First-principles data

Boltzmann equation in PET-OMat, on a structure that the potential relaxed and DFT didn't run on trigonal MnAlAsO6 (#149), temperature: 300 finished: share of the lattice thermal conductivity that is tunnelling between modes at 300 K by the Boltzmann equation in a learned potential = 1.94 %, share of the heat-carrying phonons' scattering that is by four-phonon collisions at 300 K by the Boltzmann equation in a learned potential = 3.1 %, free path beyond which half of the heat is carried at 300 K by the Boltzmann equation in a learned potential = 45.7 nm, lattice thermal conductivity along a at 300 K by the Boltzmann equation in a learned potential = 18.24 W/(m K), lattice thermal conductivity along b at 300 K by the Boltzmann equation in a learned potential = 18.24 W/(m K), lattice thermal conductivity along c at 300 K by the Boltzmann equation in a learned potential = 13.34 W/(m K)